Calculated properties

InGeTe (R3̄m, No. 166) by HSE -> calculated band gap 0.0 eV
CdInPS (Pmn2₁, No. 31) by HSE -> calculated band gap 1.6 eV
Y17MnZr6O36 (P1) by HSE -> calculated band gap 1.1 eV
ordered Ge₀.₅Si₀.₅S₂ (I4̄, No. 82) by evGW0 -> calculated band gap 4.3 eV
KCd2Sb2 (I4/mmm) by r²SCAN+rVV10 -> calculated band gap 0.0 eV
barium gallium selenide Ba₅Ga₄Se₁₀ (C2, No. 5) by HSE -> calculated band gap 2.7 eV
CdTa2O6 (Pbcn) by r²SCAN -> calculated band gap 4.6 eV
yttrium cobalt oxide Y₃CoO₆ (Cmc2₁, No. 36) by r²SCANh -> calculated band gap 2.5 eV
lithium niobium oxide Li₅Nb₆O₁₈ (P1, No. 1) by r²SCAN -> calculated band gap 1.1 eV
gallium tin oxide Ga₄SnO₈ (C2/m, No. 12) by DD-RSH-CAM with spin-orbit coupling -> calculated band gap 5.7 eV
cesium strontium palladium iodide Cs₇SrPd₄I₂₄ (Fmm2, No. 42) by HSEsol -> calculated band gap 0.0 eV
In4AsP3 (Amm2) by G0W0 with spin-orbit coupling -> calculated band gap 1.1 eV
alpha-magnesium orthogermanate by HSE -> calculated band gap 5.5 eV [experiment: Mg2GeO4 (spinel, Fd-3m): optical gap = 5.1 eV (film, spectroscopic ellipsometry)]
ZrGa2 (Cmmm) by r²SCAN+rVV10 -> calculated band gap 0.0 eV
monoclinic gallium sesquioxide by DD-r²SCANH with spin-orbit coupling -> calculated band gap 5.5 eV [experiment: band gap = 4.9 eV (bulk)]
lithium titanium bromide Li₂TiBr₆ (R3̄, No. 148) by HSE06+D3 -> calculated band gap 2.6 eV